[PBEsol] ordered Ca2Au3InAl3.5Ga0.5 [I-42m]: ΔHf = -0.56 eV/atom
[MS-B86bl] Sc5SiS4 [I4/m]: density of electronic states g(E) within roughly 0.2 eV on either side of the Fermi level = 0.414 states/eV per atom
[PBEsol] Ba2MgAg3Sn4 [C222], arsenic at the tin position (site 1 of 3), substitution level 1/12: substitutional energy = 0.10 eV
[MACE-MPA-0 (machine-learned potential)] Cs2AgCl [Cmcm], (001) surface, 19.5 Å film: E_surf = 0.15 J m⁻²
[HSE06] MgRh2In [P4/mmm], neutral indium-on-rhodium antisite, 32-atom cell, chemical potentials of the pure elements (remark: doubtful: it includes the strain energy of another functional's geometry): formation enthalpy = 1.37 eV
[PBEsol] D022 VPd3 [I4/mmm], (100) surface, 7.6 Å film (remark: not the ground state): net spin moment = 0.23 μB per atom
[PBEsol] Mn4Al3 [I4/mmm], (001) surface, 10.4 Å film: electron work function = 3.71 eV
[r2SCAN+SOC] Ti2Pd2In [P4/mbm], (100) surface, 11.0 Å film: E_surf = 1.87 J m⁻²
[PET-OMat-S (machine-learned potential)] InGa6P4Sb3 [Cm]: atomic volume = 25.2 Å3/atom
[HSE06] NbWSi2C4 [P3m1]: density of electronic states g(E) within roughly 0.2 eV on either side of the Fermi level = 0.249 states/eV per atom
[LDA] NaAgF2 [C2/m], (100) slab, slab thickness = 8.2 Å (remark: doubtful: it includes the strain energy of another functional's geometry): E_surf = 0.31 J m⁻²
[r2SCAN+SOC] Mg2Au3Bi [P4/mmm], (110) slab, slab thickness = 4.7 Å (remark: doubtful): density of electronic states g(E) within roughly 0.2 eV on either side of the Fermi level = 0.398 states/eV per atom